Simulation summary

At the rev-vdW-DF2 level, the band of the Ge-P stretch of PH2 bonded to Ge (one mode per cell) at the reacting site after the step PH3(g) → PH2* + H* (at the two atoms of one dimer (bare Ge and bare Ge)) on clean Si(001)-2×1 (2.4 nm² cell) (remark: the product may have lower forms) shows a harmonic frequency of 329 cm⁻¹. At the RPBE at r²SCAN's lattice level, the Li interstitial next to Al replacing Si in alpha-quartz SiO₂ (charge 0, C2 symmetry, local vibrational mode: the only one, mostly of atoms other than the defect's Al, in a phonon gap) (remark: its lab check passed, but had no case like this) shows a harmonic vibrational frequency of 983 cm⁻¹. According to r²SCAN+rVV10, the band of the O-H stretch of weakly hydrogen-bonded OH bonded to three Mg (one mode per cell) at the reacting site after the step O-H* + MoO2Cl2 → O-MoO2Cl* + HCl on hydroxylated MgO(111), with 13.1 bridging OH per nm² (0.9 nm² cell) (remark: such values missed their lab check in r2SCAN+rVV10; the product may have lower forms) has a harmonic frequency of 3784 cm⁻¹ and a harmonic frequency with H replaced by D of 2756 cm⁻¹. At the rev-vdW-DF2 level, the band of the umbrella of CH3 bonded to N (mixed with the antisymmetric deformation of CH3 bonded to N; 2 modes per cell) at the reacting site before the step NMe2* + H* → HNMe2 (earlier: HNMe2 dissociates at a bond to H) on bare ruthenium (0001) substrate (1.0 nm² cell) (remark: such values missed their lab check in r2SCAN+rVV10) shows an intensity-weighted ⟨ν̃_harm⟩ of 1402 cm⁻¹. According to r²SCAN+rVV10, the band of the skeletal bend at Hf bonded to three Cl and two O (mixed with the antisymmetric Hf-O stretch of O bonded to three Hf; skeletal bend at Hf bonded to Cl and six O; the higher in wavenumber of 2 such; one mode per cell) at the reacting site after the step HfCl4 → HfCl3* + Cl* on pristine m-HfO₂(-111) surface (1.3 nm² cell) (remark: such values missed their lab check in r2SCAN+rVV10; the product may have lower forms; less sure, as it couples to atoms that were held) has a harmonic frequency of 548 cm⁻¹. At the DFT-r2SCAN level, the F interstitial next to the F interstitial in 4H-SiC (4H polytype, charge 0, C1 symmetry, local vibrational mode: the highest of 2, mainly a stretch of Si-F, in a phonon gap) (remark: its lab check passed, but had no case like this) shows a harmonic vibrational frequency of 704 cm⁻¹ and a harmonic wavenumber (¹³C in place of ¹²C at a nearby C) of 694 cm-1. According to r²SCAN+rVV10, the band of the rock of CH3 bonded to Si (the highest in wavenumber of 3 such; 3 modes per cell) at the reacting site after the step Ge-H* + SiMe3(NMe2) → Ge-SiMe3* + HNMe2 on Ge(100)-(2×1), with one H on each dimer atom (1.3 nm² cell) (remark: the product may have lower forms) has an intensity-weighted ⟨ν̃_harm⟩ of 847 cm⁻¹ and a harmonic frequency with H replaced by D of 705 cm⁻¹. At the RPBE at r²SCAN's lattice level, the H interstitial next to C replacing Si in β-Si₃N₄ (charge -3, C1 symmetry, local vibrational mode: the 3rd highest of 3 found about its light atoms, a bend or wag of H across its bond to C) (remark: further local modes may be missing) shows a harmonic vibrational frequency of 1230 cm⁻¹.